First-principles data

Calculations on the reaction MoHOBr2* + H2 → MoH2OBr* + HBr on Si(100)-(2×1), with one H on each dimer atom, carrying the product of MoO2Br2 → MoOBr2(H)* + O* (with what it took from the surface in brackets) (10 Pa gas pressure, 1.18 nm² cell) with transition-state theory on optB88-vdW//r2SCAN+rVV10 (remark: not checked against measurements) yield a log10 of the net rate per site in s⁻¹ at 150 °C, ignoring competing reactions of -8.7, a log10 of the net rate per site in s⁻¹ at 250 °C, ignoring competing reactions of -6.6, a log10 of the net rate per site in s⁻¹ at 350 °C, ignoring competing reactions of -5.1 and a log10 of the net rate per site in s⁻¹ at 450 °C, ignoring competing reactions of -4.0.
With r2SCAN + harmonic transition-state theory, we obtain for Si dangling bond back-bonded to two N and one O near the Si$_{2}$N$_{2}$O/Si(001) interface (3.4 Å into the amorphous Si2N2O from interface 2, total charge 0, reaction: Si-F + H2O → Si-OH + HF) (remark: one path at one site in one model; only H's modes are counted, with one too many at the saddle; no tunnelling; not checked against measurements) a deuterium kinetic isotope effect (k$_{H}$/k$_{D}$) on the forward rate constant at 125 °C of 2.4 and a deuterium kinetic isotope effect (k$_{H}$/k$_{D}$) on the forward rate constant at 400 °C of 1.6.
Calculations on the vacancy-silicon pair ($\mathrm{V_{O}}$–$\mathrm{Si_{Al}}$) in θ-aluminum(III) oxide (space group C2/m, No. 12) (lowest formation energy configuration for each q) with HSE06 (remark: the supercell may bias an open shell's anisotropy; not checked against measurements) yield a change in defect formation energy at -1.5% volumetric strain under hydrostatic deformation, charge state 0 of -55 meV, a change in defect formation energy at +1.5% volumetric strain under hydrostatic deformation, charge state 0 of 47 meV, a formation enthalpy change of the defect in charge state 0 with -2% equibiaxial strain in the (001) plane of -166 meV, a formation enthalpy change of the defect in charge state 0 with +2% equibiaxial strain in the (001) plane of 94 meV, a change in defect formation energy at -1% strain under uniaxial stress along [100], charge state 0 of 36 meV and a change in defect formation energy at +1% strain under uniaxial stress along [100], charge state 0 of -39 meV.
Calculations on AlMe3 adsorbed on dried amorphous SiO2, with strained, exposed Si and 1.4 free OH per nm² (molecularly adsorbed at 0.69 per nm²) with RPBE-D3//r2SCAN+rVV10 (remark: the same calculation in r2SCAN+rVV10 missed its lab check; partly dissociated, with a bond stretched by over 18%; one small patch, and a learned potential made the glass; counts from the monomer, though the vapour can be largely dimers; the surface is metastable, as it has a lower form; at best metastable, as a reacted form is lower in r2SCAN+rVV10) yield a ΔE$_{ads}$ (negative means binding) of -1.22 eV.